When a suspended 0.8 nm diameter [110]-oriented nanowire of hafnium mononitride in #225 (14 atoms per repeat, as Hf7N7) is calculated with r²SCAN (remark: not checked against measurements; magnetic here, unlike the bulk, perhaps spuriously), the excess energy over the bulk crystal (0 K) is 0.919 eV/atom and the excess energy per nominal surface area (0 K) is 2.57 J/m².
When an unsupported 1.45-nm-thick nanosheet with (010) faces, made of platinum monosilicide in #62 (8 atomic layers) is calculated with RPBE on rescaled r2SCAN geometries (remark: not checked against measurements), the excess energy over the bulk crystal (0 K) is 0.164 eV/atom and the excess energy per nominal surface area (0 K) is 1.23 J/m².
When a free-standing 1.34 nm thick (100) film of TaC in Fm-3m (6 atomic layers) is calculated with r²SCAN (remark: not checked against measurements), the excess energy over the bulk crystal (0 K) is 0.163 eV/atom and the excess energy per nominal surface area (0 K) is 1.57 J/m².
We ran RPBE on rescaled r2SCAN geometries on an unsupported 0.21-nm-thick nanosheet with (01$\bar{1}$2) faces, made of Al$_3$Pt$_2$ in #164 (3 atomic layers) (remark: not checked against measurements) and found that its excess energy over the bulk crystal (0 K) is 1.169 eV/atom and its excess energy per nominal surface area (0 K) is 1.21 J/m².
We ran RPBE on rescaled r2SCAN geometries on a suspended 2.05 nm diameter [100]-oriented nanowire of niobium metal in #229 (60 atoms per repeat) (remark: not checked against measurements) and found that its excess energy over the bulk crystal (0 K) is 0.463 eV/atom and its excess energy per nominal surface area (0 K) is 2.05 J/m².
We ran r²SCAN on a free-standing 0.48 nm diameter [110] nanowire of OsSi in Pm-3m (6 atoms per repeat, as Os3Si3) (remark: not checked against measurements; partly reconstructed from the ideal cut) and found that its excess energy over the bulk crystal (0 K) is 1.771 eV/atom and its excess energy per nominal surface area (0 K) is 2.70 J/m².
We ran PBEsol on rescaled r2SCAN geometries on a suspended 0.45 nm diameter [001]-oriented nanowire of diplatinum silicide in #139 (6 atoms per repeat, as Pt4Si2) (remark: not checked against measurements; partly reconstructed from the ideal cut) and found that its excess energy over the bulk crystal (0 K) is 1.579 eV/atom and its excess energy per nominal surface area (0 K) is 1.83 J/m².
When a suspended 1.14 nm diameter [110]-oriented nanowire of platinum dialuminide in #225 (25 atoms per repeat, as Al16Pt9) is calculated with r²SCAN (remark: not checked against measurements), the excess energy over the bulk crystal (0 K, surplus atoms referred to Pt metal) is 0.489 eV/atom and the excess energy per nominal surface area (0 K, surplus atoms referred to Pt metal) is 1.31 J/m².
We ran r²SCAN on an unsupported 1.32-nm-thick nanosheet with (100) faces, made of tantalum mononitride in #225 (6 atomic layers) (remark: not checked against measurements) and found that its excess energy over the bulk crystal (0 K) is 0.051 eV/atom and its excess energy per nominal surface area (0 K) is 0.50 J/m².
We ran RPBE on rescaled r2SCAN geometries on a free-standing 1.73 nm thick (010) film of ZrSi2 in Cmcm (11 atomic layers, both faces Si-terminated and cut 2.14 Å above the next Zr layer) (remark: not checked against measurements) and found that its excess energy over the bulk crystal (0 K, surplus atoms referred to diamond Si) is 0.214 eV/atom and its excess energy per nominal surface area (0 K, surplus atoms referred to diamond Si) is 1.75 J/m².